Computed values

Crystal; Space group; Case; Theory; Remark; Maximum zone-center phonon frequency (no LO-TO splitting) [cm^-1]
rhombohedral LaH₂Br; R3̄m, No. 166; -; rVV10; without LO-TO splitting; 1079
tetragonal TiPtNiZn; I4̄m2, No. 119; -; GGA-PBEsol; without LO-TO splitting; 280
orthorhombic In₂PdClBr₃; Amm2, No. 38; -; GGA-PBEsol; without LO-TO splitting; 303
tetragonal K₂SrSnTe₄; I4̄2m, No. 121; -; r²SCAN; without LO-TO splitting; 180
rhombohedral In₄C₃; R3̄m, No. 166; -; LDA; without LO-TO splitting; 556
tetragonal Co₃TlAl₂; P4/mmm, No. 123; in the Co₃GeAl₂ lattice; r²SCAN; without LO-TO splitting; 470
rhombohedral Y₂TeH₄; R3̄m, No. 166; in the La₂TeH₄ lattice; GGA-PBEsol; without LO-TO splitting; 928
GeSb2Se2Te2; R-3m; -2% biaxial strain in the (10-10) plane; GGA-PBEsol; without LO-TO splitting; 175
tetragonal W₂RuAl; I4/mmm, No. 139; -; GGA-PBEsol; without LO-TO splitting; 328
monoclinic N₃SO₂F; Cc, No. 9; at p = 1.5 GPa; PET-OMAD-S+D3(BJ) (machine-learned potential); without LO-TO splitting; 2299
MoVTe4; P-6m2; -; r2SCAN+rVV10; without LO-TO splitting; 305
K2NaRhI4Br2; C2/m; -; GGA-PBEsol; without LO-TO splitting; 247
orthorhombic Mg₃CdSe₄; Cmmm, No. 65; in the Mg₃ZnSe₄ lattice; GGA-PBEsol; without LO-TO splitting; 318
kesterite Cu₂ZnGeS₄; -; +3% biaxial strain parallel to (100); GGA-PBEsol; without LO-TO splitting; 350
orthorhombic Zr₅Ru; Cmmm, No. 65; -; PET-OMat-S (machine-learned potential); without LO-TO splitting; 196
monoclinic Pd₅Sn; C2/m, No. 12; +3% biaxial strain parallel to (010); PET-OMat-S (machine-learned potential); without LO-TO splitting; 188